Compound, Symmetry, Case, Theory, Remark, Result
PdPtTe2Se2, P3m1, "superlattice, 1/1 stacking", SevenNet-l3i5 (machine-learned potential), doubtful: it relaxed to a cell whose proportions differ from the given one's by over 8%, elastic constant C44 11.65 GPa; Poisson's ratio (Hill average) 0.331; longitudinal speed of sound in a polycrystal 2.403 km/s; transverse speed of sound in a polycrystal 1.209 km/s; elastic Debye temperature 139.5 K
indium gallium aluminum oxide In2GaAlO6, R3, -, SevenNet-0 (machine-learned potential), -, elastic constant C44 57.48 GPa; Poisson's ratio (Hill average) 0.310; longitudinal speed of sound in a polycrystal 6.237 km/s; transverse speed of sound in a polycrystal 3.272 km/s; elastic Debye temperature 489.0 K
intermetallic FePdNi2, P4/mmm, -, MACE-MPA-0 (machine-learned potential), -, elastic constant C44 123.5 GPa; Poisson's ratio (Hill average) 0.291; longitudinal speed of sound in a polycrystal 5.741 km/s; transverse speed of sound in a polycrystal 3.117 km/s; elastic Debye temperature 446.3 K
Zn2SeTe, P3m1, -, PET-OMat-S (machine-learned potential), -, elastic constant C44 18.79 GPa; highest zone-centre vibration of the computed cell 196.5 cm⁻¹; Poisson's ratio (Hill average) 0.292; longitudinal speed of sound in a polycrystal 3.817 km/s; transverse speed of sound in a polycrystal 2.070 km/s; elastic Debye temperature 230.4 K
ZnHg2STe2, P3m1, -, Stillinger-Weber (force field), -, elastic constant C44 16.88 GPa; highest zone-centre vibration of the computed cell 393.7 cm⁻¹
intermetallic CoPt2Cu3, P3m1, -, EAM (force field), -, elastic constant C44 40.76 GPa; highest zone-centre vibration of the computed cell 270.6 cm⁻¹; Poisson's ratio (Hill average) 0.366; longitudinal speed of sound in a polycrystal 3.897 km/s; transverse speed of sound in a polycrystal 1.792 km/s; elastic Debye temperature 259.4 K
ordered W0.5Mo0.5Ni3, P-6m2, -, MACE-MPA-0 (machine-learned potential), -, elastic constant C44 75.98 GPa; highest zone-centre vibration of the computed cell 219.1 cm⁻¹
intermetallic NiAuZn2, P4/mmm, -, MACE-MPA-0 (machine-learned potential), -, elastic constant C44 65.70 GPa